Simulation summary

1. Co3NiGe8 in C2, neutral Co vacancy (site 3 of 3), 36-atom cell, from the pure elements: GGA-PBEsol ΔEf 1.42 eV
2. GaAl5As3Sb3 in Pm, no. 6, neutral Al antisite on the Sb site (AlSb) (site 2 of 3), 48-atom cell, chemical potentials of the pure elements: AM05 (remark: doubtful: it includes the strain energy of another functional's geometry) ΔEf 2.53 eV
3. BaYCu2Ge2 (barium yttrium copper germanide) in P-3m1, no. 164, neutral Ba antisite on the Y site (BaY), 24-atom cell, chemical potentials of the pure elements: GGA-PBEsol ΔEf 2.62 eV
4. Mg2Zn3Se4Te in R3m, no. 160, neutral Te antisite on the Se site (TeSe) (site 4 of 4), 40-atom cell, chemical potentials of the pure elements: vdW-DF-cx (remark: doubtful: it includes the strain energy of another functional's geometry) ΔEf 1.21 eV